DFT results

At the HSE06 (partly with r2SCAN force constants) + T-matrix and Boltzmann transport level, a substitutional platinum impurity at the carbon site in 4H-carborundum (4H, C(k) site, q = +2, defect concentration 1×10²⁰ cm⁻³, free-carrier scattering neglected) (remark: the same calculation in r2SCAN missed its lab check on dopants that give free carriers; the defect's scattering is probably a little low; from a small supercell, whose images affect the defect strongly) shows a mean phonon-defect scattering rate (2 THz) of 17 ns⁻¹, a mean phonon-defect scattering rate (3 THz) of 670 ns⁻¹, a mean phonon-defect scattering rate (4 THz) of 98 ns⁻¹, a mean phonon-defect scattering rate (6 THz) of 51 ns⁻¹, a mean phonon-defect scattering rate (8 THz) of 120 ns⁻¹ and a mean phonon-defect scattering rate (12 THz) of 170 ns⁻¹.
At the PBE0-D3(BJ)/SMD//B3LYP-D4 level, the aqueous cleavage of the Al-O bond of Al(OH)2(H2O)-OAl(OH)2(H2O) (a cluster model of Al2O3) by oxalic acid (3 further explicit waters, etchant at 1 mol/L, a path on which the metal first binds the new group) (remark: this method missed its lab check; no saddle was found, so a constrained structure stands in for it; includes the metal's uptake of water; the metal may hold too few waters; forms with a further bridge, which can be much lower, were left out) shows a Gibbs energy of the second transition state relative to the separated reactants (Al-O forms, 25 °C) of -22.6 kJ/mol.
According to binary-encounter-Bethe (BEB) theory on Hartree-Fock orbitals with an ωB97M-V threshold, gaseous Ge(OH)(dmamp) (name: (1-dimethylamino-2-methyl-2-propoxo)(hydroxo)germanium) (remark: not checked against measurements) has a total electron-impact ionization cross section at 10 eV of 0.404 Å², a total electron-impact ionization cross section at 12 eV of 0.966 Å², a total electron-impact ionization cross section at 15 eV of 2.65 Å², a total electron-impact ionization cross section at 20 eV of 7.36 Å², a total electron-impact ionization cross section at 30 eV of 15.0 Å² and a total electron-impact ionization cross section at 50 eV of 21.7 Å².
According to ωB97M-V//ωB97X-D3(BJ), the reaction OsF6⁺(g) → OsF5⁺(g) + F(g) (remark: not checked against measurements) has a dissociation energy at 0 K of 2.04 eV.
According to r2SCAN+rVV10, tetragonal (P42/nmc) HfO2 with Sc on 3.12% of the cation sites and Nb on 3.12% of the cation sites (stress-free, one quasi-random Hf30ScNbO64 cell) has an effective coordination number of Sc of 6.4, a mean bond length of Sc of 2.161 Å, an effective coordination number of Hf of 6.6, a mean bond length of Hf of 2.137 Å, an effective coordination number of Nb of 4.3 and a mean bond length of Nb of 1.925 Å.
At the r2SCAN+rVV10 level, the reaction H2O(g) → OH* + H* (dissociative adsorption) at two neighbouring rebonded atoms at a step's foot (bare Si and bare Si) on bare Si(001)-(2×1) surface with rebonded SB steps (4.73 nm² supercell) (remark: not checked against measurements; the steps were kept buckled, though a level form with spins is lower in some methods) shows an adsorption energy before reaction (negative if bound) of -0.95 eV.
At the CCSD(T)//ωB97X-D3(BJ) level, gaseous SnH (name: tin monohydride) (remark: not checked against measurements) shows a vertical ionization energy of 7.30 eV, an adiabatic ionization energy of 7.30 eV, a vertical electron affinity of 1.15 eV, an adiabatic electron affinity of 1.17 eV and an anion vertical detachment energy of 1.16 eV.
According to r2SCAN + spin-orbit coupling, SrCd2Ga2 (I4/mmm) (r2SCAN-relaxed structure) has a product ρλ of resistivity and mean free path (constant mean free path, along a) of 17.5 ×10⁻¹⁶ Ω m², a product ρλ of resistivity and mean free path (constant mean free path, along c) of 11.4 ×10⁻¹⁶ Ω m² and a product ρλ of resistivity and mean free path (constant mean free path, from the conductivity's mean over directions) of 14.9 ×10⁻¹⁶ Ω m².
At the r2SCAN+rVV10 level, HfF4 on an otherwise clean Co(0001) surface (1.19 intact molecules per nm²) shows a deformation energy of the surface of 0.23 eV, a deformation energy of the adsorbate of 1.25 eV, an interaction energy of the deformed adsorbate and surface of -2.39 eV, a nonlocal dispersion term of the adsorption energy of -0.39 eV, a zero-point energy change on adsorption of 0.00 eV and a highest harmonic wavenumber of the adsorbate of 660 cm-1.
At the r2SCAN+rVV10 level, single Li atom on free-standing monolayer 1H-WS2 with one S of the top layer substituted by O (landing site when arriving from above) shows a Bader charge of Li of 0.92 e, a shortest Li-O distance of 1.86 Å and a shortest Li-W distance of 2.83 Å.
According to r2SCAN+rVV10 on rescaled r2SCAN geometries, P trapped at a vacancy in Cu (Fm-3m) (vacancies in equilibrium, under 1 bar of P2, if no compound forms) (remark: not checked against measurements; beyond the dilute limit, so only a formal value) has a log10 of the solubility in P atoms per host atom (100 °C) of 10.4, a log10 of the solubility in P atoms per host atom (400 °C) of 4.0 and a log10 of the solubility in P atoms per host atom (800 °C) of 1.1.
According to B2GP-PLYP-D3(BJ)//ωB97X-D3(BJ), the gas-phase dissociation POCl → PCl + O (remark: not checked against measurements) has a bond dissociation energy at 0 K of 6.43 eV.
At the r2SCAN+rVV10 level, single Zr atom on freestanding pristine monolayer ZrS2 in the 1T phase (adsorption minimum, periodically repeated 48-atom sheet) shows a highest filled level relative to the vacuum (on the atom's side) of -4.92 eV and a lowest empty level relative to the vacuum (on the atom's side) of -4.63 eV.
At the PBE0-D3(BJ)//ωB97X-D3(BJ) level, the pre-reaction complex of the gas-phase ligand exchange MoO2F2 + BH3 → MoH(O)2F + BH2F (singlet spin state) (remark: not checked against measurements) shows an enthalpy at 298 K relative to the separated reactants of -95.2 kJ/mol.
According to r2SCAN, metallic rhodium (Fm-3m) (constant hydrostatic P = −2 GPa, tension ∥ [100], other σ_ij relaxed, σ and ε referenced to the state under P alone) (remark: run without spin, though a magnetic state lies lower at the highest stress; past the first instability in r2SCAN) has a distance between the Rh-Rh neighbours that the load stretches most (at 12.5% tensile strain) of 2.830 Å, a distance between the Rh-Rh neighbours that the load stretches most (at 15% tensile strain) of 2.859 Å, a distance between the Rh-Rh neighbours that the load stretches most (at 17.5% tensile strain) of 2.888 Å, a distance between the Rh-Rh neighbours that the load stretches most (at 20% tensile strain) of 2.919 Å, a distance between the Rh-Rh neighbours that the load stretches most (at 22.5% tensile strain) of 2.952 Å and a distance between the Rh-Rh neighbours that the load stretches most (at 25% tensile strain) of 2.985 Å.
According to DD-RSH-CAM, a substitutional calcium impurity at the aluminum site in w-aluminium nitride (remark: a lower state may be missing; this method missed its lab check) has a transition level above valence band (+2/+1) of 0.48 eV, a transition level below conduction band (+2/+1) of 5.91 eV, a transition level above valence band (+1/0) of 1.15 eV, a transition level below conduction band (+1/0) of 5.25 eV, a transition level above valence band (0/-1) of 1.69 eV and a transition level below conduction band (0/-1) of 4.70 eV.
According to ωB97M-V//ωB97X-D3(BJ), gaseous SiH2ClI (name: chloroiodosilane) has a vertical ionization energy of 9.90 eV and an adiabatic ionization energy of 9.65 eV.
According to r2SCAN + Boltzmann transport, Al-terminated L12 Al3Sc(100) with a flat, clean surface (primitive in-plane cell) (remark: this method missed its lab check on pure metals) has a diffuseness 1 - p of electron scattering (share of drift momentum lost, 0 if specular) of 0.013, an added resistivity times thickness per surface of a thick film of 0.36 μΩ cm nm, a diffuseness 1 - p of electron scattering (share of drift momentum lost, 0 if specular) (before relaxation) of 0.020 and an added resistivity times thickness per surface of a thick film (if it were fully diffuse) of 26.80 μΩ cm nm.
At the CCSD(T)//ωB97X-D3(BJ) level, dissociative electron capture by gaseous MnCl3 to give MnCl2 + Cl⁻ (remark: not checked against measurements) shows a thermochemical threshold energy at 0 K of -2.02 eV.
At the r2SCAN+rVV10 level, a free-standing (111) film of 5 cation layers cut from polar orthorhombic (Pca21) HfO2 (polar axis c, with 1 × (O replaced by N on the positive face and H⁺ added on the negative face) per 45 Å² cell) (remark: not checked against measurements) shows a surface stress along the cell's 7.11 Å edge (positive if tensile) of 3.93 N/m, a surface stress perpendicular to the cell's 7.11 Å edge (positive if tensile) of 3.57 N/m and a magnitude of the shear surface stress along the cell's 7.11 Å edge of 0.12 N/m.
At the ωB97M-V//ωB97X-D3(BJ) level, the gas-phase dissociation ZnEt(iBu)⁺ → ZnEt⁺ + iBu (remark: not checked against measurements) shows a dissociation energy at 0 K of 1.84 eV.
At the DD-RSH-CAM level, Hf on Be's site in wurtzite BeO (P63mc) shows an emission width at 300 K (hole capture at charge +1) of 0.86 eV.
At the r2SCAN + T-matrix and Boltzmann transport level, a substitutional antimony impurity at the gallium site in wurtzite gallium(III) nitride (P6_3mc) (net charge +2 per defect, number density 1 x 10^20/cm^3, scattering by free charge carriers excluded) (remark: this method missed its lab check on dopants that give free carriers; the defect's scattering is probably a little low) shows a mean phonon-defect scattering rate from the force-constant change alone (1 THz) of 0.0081 ns⁻¹, a mean phonon-defect scattering rate from the force-constant change alone (1.5 THz) of 0.051 ns⁻¹, a mean phonon-defect scattering rate from the force-constant change alone (2 THz) of 0.19 ns⁻¹, a mean phonon-defect scattering rate from the force-constant change alone (3 THz) of 1.2 ns⁻¹, a mean phonon-defect scattering rate from the force-constant change alone (4 THz) of 8.0 ns⁻¹ and a mean phonon-defect scattering rate from the force-constant change alone (6 THz) of 26 ns⁻¹.
According to B2GP-PLYP-D3(BJ)//ωB97X-D3(BJ), gaseous MoCl3(NEtMe)⁻ (quartet, anion of: trichloro(ethylmethylamido)molybdenum) has an electronic energy of the doublet relative to the quartet of 0.46 eV.